Simulation summary

formula; symmetry; case; theory; remark; result; lab value
LiIn7; P-6m2; on the lattice of LiMg7; DFT-PBEsol; -; "average nearest-neighbor distance 3.039 Å; mean distance d_avg of the 12 nearest atoms from the In site 3.172 Å"; -
Cd3S4Zn; Amm2, no. 38; Imm2 configuration; DFT-PBEsol; -; calculated band gap 1.0 eV; -
tetragonal BiOCl; P4/nmm; -; GW (G0W0 from PBE); -; calculated band gap 3.6 eV; band gap = 3.19 eV
CMoSiW; P3m1, no. 156; (0001) plane strained biaxially by +1%; DFT-PBEsol; -; "DOS near EF (about ±0.2 eV) 0.343 states/eV per atom; average vF 4.346 10⁵ m/s; strain energy 3.620 meV per atom; average of the two in-plane principal stresses (tension taken as positive) 4.805 GPa"; -
MgAl2; Fd-3m; -0.75% biaxial strain in the (001) plane; DFT-PBEsol; -; volume per atom 18 Å³/atom; -
sarcopside-type Ni3O8P2; -; +2% strain applied along the [010] axis; LAK; -; largest on-site spin moment 1.741 μ_B; -
3C-carborundum; -; +3% biaxial strain parallel to (111), zero out-of-plane strain; PBE+D3; -; electron band mass 0.30 m_e; unstrained SiC (zincblende, F-43m): electron mass = 0.31 m_e
MgScCH; P4/mmm, no. 123; -; SevenNet-l3i5 (machine-learned potential); -; K0 120 GPa; -
zinc-blende ZnTe; -; (001) plane strained biaxially by +1%; MACE-MPA-0 (machine-learned potential); -; lowest ω_opt(Γ) (< 0 if imaginary) 162.2 cm^-1; -
CrO8V3; C2/m, no. 12; -; DFT-PBE; -; "lattice constant a 9.131 Å; cell length b 5.713 Å; unit-cell parameter c 4.572 Å; mass density 4.635 g/cm^3; average nearest-neighbor distance 1.908 Å; ∠(a, c) of the conventional cell 90.33 °"; -
CdS2Sn; P4/mmm, no. 123; -; DFT-PBEsol; -; lowest ω_opt(Γ) (< 0 if imaginary) 50.90 cm^-1; -
zinc silicon nitride; P-6m2, no. 187; -; r2SCAN+D3(BJ); -; K0 217 GPa; -
In2O9Si3; P63/mcm, no. 193; -; MACE-MPA-0 (machine-learned potential); -; "shear modulus (VRH average) 44.41 GPa; Young's modulus E in the Hill approximation 119.8 GPa; Poisson's ratio (Voigt–Reuss–Hill average) 0.349; polycrystalline longitudinal sound velocity 6.727 km s⁻¹; S-wave velocity of the polycrystalline material 3.238 km s⁻¹; elastic Debye temperature θD 463.1 K"; -
In4C2Ge; R3m; -; DFT-PBE; doubtful: it includes the strain energy of another functional's geometry; enthalpy of formation 0.8 eV per atom; -
lithium metatantalate; Pm-3m, no. 221; -; DFT (r2SCAN); doubtful; electron band mass 0.42 m_e; -
VNb2N3; P-6m2; on the lattice of VW2N3; DFT-PBEsol; -; "average nearest-neighbor distance 2.124 Å; mean distance d_avg of the 6 nearest atoms from the Nb site 2.174 Å"; -
CdHgSeTe; Pmm2, no. 25; (010) plane strained biaxially by -4.5%; DFT (LDA); -; "strain energy 28.15 meV per atom; average of the two in-plane principal stresses (tension taken as positive) -3.241 GPa"; -
AlMn3; I4/mmm, no. 139; (001) plane strained biaxially by -2%; optB86b-vdW; -; volume per atom 12 Å³/atom; -
As3B5N2; Imm2, no. 44; -; GFN1-xTB (tight binding); -; K0 206 GPa; -
molybdenum mononitride; P63/mmc, no. 194; (0001) plane strained biaxially by -1.6%; DFT-PBEsol; -; "lattice constant a 2.787 Å; unit-cell parameter c 11.40 Å; mass density 9.523 g/cm^3; average nearest-neighbor distance 2.134 Å; smallest first-neighbour distance of nitrogen 2.119 Å; distance from nitrogen to the furthest atom in its first coordination sphere 2.180 Å"; unstrained MoN (hexagonal): density = 9.2 g/cm³ (298 K)
Hg2Mg5O7; R-3m, no. 166; -; MACE-MPA-0 (machine-learned potential); -; lowest ω_opt(Γ) (< 0 if imaginary) -57.07 cm^-1; -
Co3Fe2Ni3; R-3m, no. 166; -; DFT-PBEsol; -; net spin moment 1.5 μB per atom; -
C5Hf4Zr; I4/mmm, no. 139; (001) plane strained biaxially by +0.75%; DFT-PBE; -; volume per atom 13 Å³/atom; -
Ge7Si5; C2, no. 5; -; PET-OMat-S (machine-learned potential); -; lowest ω_opt(Γ) (< 0 if imaginary) 74.16 cm^-1; -
IrNiSi2; Pmn21, no. 31; (001) plane strained biaxially by +3%; DFT-PBE; -; "DOS near EF (about ±0.2 eV) 0.205 states/eV per atom; strain energy 22.98 meV per atom; average of the two in-plane principal stresses (tension taken as positive) 8.727 GPa"; -
CaO6PbSn2; P4/mmm, no. 123; -; DFT (LDA); -; "elastic stiffness coefficient c33 335.2 GPa; elastic stiffness coefficient c44 73.71 GPa; Poisson's ratio (Voigt–Reuss–Hill average) 0.281; polycrystalline longitudinal sound velocity 6.302 km s⁻¹; S-wave velocity of the polycrystalline material 3.477 km s⁻¹; elastic Debye temperature θD 492.3 K"; -
bismuth(III) telluride; -; two-dimensional (2D) nanosheet; DFT-PBEsol; without LO-TO splitting; top zone-centre optical mode 151 cm^-1; -
Ca2Cr2O5; Pbam, no. 55; (001) plane strained biaxially by -2%; DFT (r2SCAN); "not the ground state; doubtful"; strain energy 6.436 meV per atom; -
IrSi2; Fm-3m, no. 225; -1.2% strain applied along the [001] axis; optB88-vdW; -; "DOS near EF (about ±0.2 eV) 0.371 states/eV per atom; average vF 7.386 10⁵ m/s; strain energy 0.152 meV per atom; σ_uniaxial (tensile > 0) -0.325 GPa"; -
Fe5Rh4Ir; P4/m; -; DFT-PBE; -; net spin moment 2.1 μB per atom; -
WMoS2Se2; Cm; +0.8% uniaxial strain along [010]; PBE+D3(BJ); -; "strain energy 0.687 meV per atom; σ_uniaxial (tensile > 0) 1.565 GPa"; -
RuTi; Pm-3m, no. 221; in the ZrRu lattice; PET-OMat-S (machine-learned potential); -; "polycrystalline longitudinal sound velocity 4.932 km s⁻¹; S-wave velocity of the polycrystalline material 2.968 km s⁻¹; elastic Debye temperature θD 376.4 K"; -